Rh on Ti's site in tetragonal SrTiO3 in I4/mcm (charge 0, spin 1/2, about C1 symmetry, nucleus: O with 1 Rh at 1.93 Å, 1 Ti at 2.02 Å and 3 Sr at 2.65 to 2.75 Å, 1.93 Å from the atom with the most spin) was studied in HSE06 (remark: some of the distortion may be the host's own), where its ¹⁷O isotropic hyperfine coupling constant equals -7.84 MHz, its anisotropic ¹⁷O hyperfine coupling constant b (A∥ = a + 2b) equals -17.6 MHz, its oxygen-17 quadrupole coupling constant (QCC) equals -5.49 MHz, its nuclear quadrupole coupling asymmetry η equals 0.59, its Voronoi atomic spin population ρ equals 0.104 electrons and its s-orbital spin population in the atom's PAW sphere equals 0.002 electrons.

The Li interstitial next to a Fe-on-Ga substitution in beta-Ga2O3 in C2/m (charge +1, spin 5/2, on the Ga site with 6 O at a mean 2.00 Å, about C1 symmetry, nucleus: O with 2 Ga at 1.84 Å and 1 Fe at 1.95 Å, 1.95 Å from the atom with the most spin) was studied in PBEsol on HSE06 geometries, where its ¹⁷O isotropic hyperfine coupling constant equals -16.8 MHz, its anisotropic ¹⁷O hyperfine coupling constant b (A∥ = a + 2b) equals -1.38 MHz, its oxygen-17 quadrupole coupling constant (QCC) equals 5.42 MHz and its Voronoi atomic spin population ρ equals 0.153 electrons.

Within HSE06, a Cd-on-Hf substitution in monoclinic HfO2 in P21/c (charge -1, spin 1/2, about C1 symmetry, nucleus: O with 2 Hf at 1.98 to 2.04 Å and 1 Cd at 2.15 Å, 2.76 Å from the atom with the most spin) (remark: this charge is never the stable one) is found to have a ¹⁷O isotropic hyperfine coupling constant of -11.7 MHz, an anisotropic ¹⁷O hyperfine coupling constant b (A∥ = a + 2b) of -6.93 MHz, an oxygen-17 quadrupole coupling constant (QCC) of -1.59 MHz, a nuclear quadrupole coupling asymmetry η of 0.53, a Voronoi atomic spin population ρ of 0.039 electrons and a s-orbital spin population in the atom's PAW sphere of 0.002 electrons.

Within PBEsol on HSE06 geometries, a Ta-on-Hf substitution in ZrHfO4 in Pc (polar orthorhombic phase, Hf and Zr in alternate (001) planes, charge -2, spin 1/2, about C1 symmetry, nucleus: O with 2 Hf at 2.13 to 2.26 Å and 2 Zr at 2.15 to 2.25 Å, 3.7 Å from the atom with the most spin) (remark: this charge is never the stable one) is found to have a ¹⁷O isotropic hyperfine coupling constant of -6.62 MHz, an anisotropic ¹⁷O hyperfine coupling constant b (A∥ = a + 2b) of -1.65 MHz, an oxygen-17 quadrupole coupling constant (QCC) of -1.41 MHz and a Voronoi atomic spin population ρ of 0.025 electrons.